Calculations on CdTe3Zn2 (Cc) with r2SCAN yield a lattice contribution to the thermal conductivity at 300 K, maximized over direction (Boltzmann equation, r2SCAN functional) of 6.38 W m-1 K-1.